Calculated properties

formula; symmetry; system; method; result; observed
ZrNi₃Ge₂Si₂; Pm; -; DFT-PBEsol; "a 4.844 angstrom; lattice parameter b 3.806 angstrom; cell length c 6.086 angstrom"; -
CaMg₈Rh₄; I4/mmm; Pd on the Rh site (Pd_Rh), with 6.25% palladium; DFT-r2SCAN; "a 9.131 angstrom; cell length c 5.766 angstrom; avg. dopant–NN distance (10 neighbors) 2.798 angstrom; relative change in volume per atom 0.240 %"; -
LN-type ZnTiO₃; -; Ca on the Zn site (Ca_Zn), 1 out of 8; DFT-r2SCAN; "a 5.144 angstrom; cell length c 13.68 angstrom; avg. dopant–NN distance (6 neighbors) 2.317 angstrom; relative change in volume per atom 1.439 %"; -
Rh₄Al; I4/m; Sn on the Al site (Sn_Al), with 25% tin; DFT-r2SCAN; "a 6.019 angstrom; cell length c 3.857 angstrom; avg. dopant–NN distance (12 neighbors) 2.748 angstrom; relative change in volume per atom 2.112 %"; -
4H-ZnS; P6₃mc; Bi on the S site (Bi_S) (site 2 of 2), 1 out of 16; DFT-r2SCAN; "a 3.832 angstrom; cell length c 12.70 angstrom; avg. dopant–NN distance (4 neighbors) 2.595 angstrom; relative change in volume per atom 3.085 %"; -
LiCrP2O7; P21; N substituting for O (site 1 of 7), 1 in 28; DFT-r2SCAN; "a 4.807 angstrom; lattice parameter b 8.015 angstrom; cell length c 6.932 angstrom; avg. dopant–NN distance 1.582 angstrom; relative change in volume per atom 0.371 %"; -
CeNiB₄; I4/mmm; Nd on the Ce site (Nd_Ce) (21-fold site), 1 out of 4; DFT-PBEsol; "a 7.543 angstrom; cell length c 8.532 angstrom; avg. dopant–NN distance (21 neighbors) 2.905 angstrom; relative change in volume per atom -0.003 %"; -
In3Ga5N8; Pm; -; DFT-r2SCAN; "a 5.387 angstrom; lattice parameter b 3.303 angstrom; cell length c 11.56 angstrom"; -
GaAl₂As₂Sb; P1; Cd on the Ga site (Cd_Ga) (next to 3 As and 1 Sb), 1 out of 4; DFT-r2SCAN; "a 4.129 angstrom; lattice parameter b 7.143 angstrom; cell length c 11.05 angstrom; avg. dopant–NN distance (4 neighbors) 2.639 angstrom; relative change in volume per atom 1.315 %"; -
δ-Al₃Ni₂; -; -; DFT-r2SCAN; "a 4.007 angstrom; cell length c 4.863 angstrom"; a = 4.04, c = 4.9 Å (D5_13 type)
TiOsRuSi; F4̄3m; Nb on the Ti site (Nb_Ti), with 25% niobium; DFT-r2SCAN; "a 6.017 angstrom; avg. dopant–NN distance (8 neighbors) 2.624 angstrom; relative change in volume per atom 1.435 %"; -
HfFeB4; Cmmm; Ga substituting for B (site 2 of 3), 1 in 16; DFT-r2SCAN; "a 7.231 angstrom; lattice parameter b 9.185 angstrom; cell length c 3.267 angstrom; avg. dopant–NN distance (3 neighbors) 1.933 angstrom; relative change in volume per atom 5.713 %"; -
Mo₆IrPt; Pm3̄; Cu on the Ir site (Cu_Ir), 1 out of 4; DFT-r2SCAN; "a 4.974 angstrom; avg. dopant–NN distance (12 neighbors) 2.734 angstrom; relative change in volume per atom -0.588 %"; -
Cu₂C₃S₃; P1̄; Pt on the Cu site (Pt_Cu) (site 3 of 3), 1 out of 8; DFT-PBEsol; "a 3.796 angstrom; lattice parameter b 8.346 angstrom; cell length c 8.338 angstrom; relative change in volume per atom 1.091 %"; -
SrGa₂S₄; Cccm; Na on the Sr site (Na_Sr), 1 out of 4; DFT-r2SCAN; "a 6.048 angstrom; lattice parameter b 10.47 angstrom; cell length c 10.49 angstrom; avg. dopant–NN distance (8 neighbors) 3.138 angstrom; relative change in volume per atom -0.636 %"; -
MgSiO₃ post-perovskite; -; Ta on the Mg site (Ta_Mg), 1 out of 12; DFT-HSE06; "a 2.683 angstrom; lattice parameter b 9.249 angstrom; cell length c 6.653 angstrom; avg. dopant–NN distance (8 neighbors) 2.269 angstrom; relative change in volume per atom 2.079 %"; -
Ta3Nb3AsP5; P1; W substituting for Ta (next to 4 As and 2 P), 1 in 12; DFT-PBEsol; "a 3.323 angstrom; lattice parameter b 3.336 angstrom; cell length c 17.16 angstrom; avg. dopant–NN distance (6 neighbors) 2.524 angstrom; relative change in volume per atom -0.320 %"; -
RhSi₃As₂; P1; Ni on the Rh site (Ni_Rh) (site 1 of 2), 1 out of 6; DFT-r2SCAN; "a 5.200 angstrom; lattice parameter b 5.674 angstrom; cell length c 7.796 angstrom; avg. dopant–NN distance (6 neighbors) 2.394 angstrom; relative change in volume per atom -0.498 %"; -
Mg2ZnO3; I4/mmm; H substituting for O (next to 2 Mg and 4 Zn), 1 in 15; DFT-r2SCAN; "a 2.988 angstrom; cell length c 12.87 angstrom; avg. dopant–NN distance (6 neighbors) 2.150 angstrom; relative change in volume per atom 1.520 %"; -
D03 Fe₃Ga; Fm3̄m; Cr on the Fe site (Cr_Fe) (next to 8 Fe), 1 out of 24; DFT-r2SCAN; "a 5.800 angstrom; avg. dopant–NN distance (8 neighbors) 2.527 angstrom; relative change in volume per atom 0.284 %"; -
AlB2-type TaB₂; P6/mmm; Y on the Ta site (Y_Ta), with 12.5% yttrium; DFT-r2SCAN; "a 3.106 angstrom; cell length c 3.369 angstrom; avg. dopant–NN distance (12 neighbors) 2.499 angstrom; relative change in volume per atom 2.963 %"; -
Cd₇SSe₂Te₄; Cm; In on the Cd site (In_Cd) (site 4 of 7), 1 out of 14; DFT-r2SCAN; "a 32.05 angstrom; lattice parameter b 4.535 angstrom; cell length c 6.312 angstrom; avg. dopant–NN distance (4 neighbors) 2.761 angstrom; relative change in volume per atom 1.133 %"; -
CoCu₂; I4/mmm; Fe on the Cu site (Fe_Cu), with 25% iron; DFT-PBEsol; "a 2.518 angstrom; cell length c 10.44 angstrom; avg. dopant–NN distance (12 neighbors) 2.495 angstrom; relative change in volume per atom -0.087 %"; -
Mg4LaZn8; C2/m; Mn substituting for Mg, 1 in 8; DFT-r2SCAN; "a 10.67 angstrom; lattice parameter b 9.350 angstrom; cell length c 5.171 angstrom; avg. dopant–NN distance (14 neighbors) 2.983 angstrom; relative change in volume per atom -0.988 %"; -